DFT results

At the r2SCAN+rVV10 level, an Ir2P(110)/CoAl(110) stack shows a W_sep of 4.86 J/m², a shortest nearest-neighbour distance across the interface of 2.37 angstrom and an interfacial contact potential of 0.147 eV.
At the r2SCAN+rVV10 level, an Ag(100)/LiO(10-12) stack, lattice match 2 shows a shortest nearest-neighbour distance across the interface of 2.10 angstrom and a dipole-induced potential shift at the interface of -0.927 eV.
At the hybrid DFT (HSE06) level, orthorhombic CaHfO3 (Pnma, No. 62) shows a calculated VBM–CBM gap of 6.15 eV.
At the r2SCAN+rVV10 level, a PrAlO3(0001)/Si2N2O(110) stack shows a W_sep of 2.23 J/m², a shortest nearest-neighbour distance across the interface of 1.68 angstrom and a dipole-induced potential shift at the interface of -2.48 eV.
At the r2SCAN+rVV10 level, titanium telluride (Ti5Te4) (I4/m, No. 87) shows a magnetic moment per atom of 0.00 Bohr magnetons per atom.
At the r2SCAN+rVV10 level, the AlF3(01−12)–Ni(111) interface (remark: this method failed a lab check: a work of adhesion's change between two substrates) shows a W_sep of 0.450 J/m², a work of adhesion (capped at twice the metal surface energy) of 0.452 J/m² and an equilibrium contact angle of 145 deg.
According to r2SCAN+rVV10, I4/mmm TiAl3(101) on Fm-3m Cu(111), fit 4 has a W_sep of 3.27 J/m², a shortest nearest-neighbour distance across the interface of 2.31 angstrom and an interfacial contact potential of -0.495 eV.
According to hybrid DFT (HSE06), monoclinic ZnWO4 has a calculated VBM–CBM gap of 4.41 eV.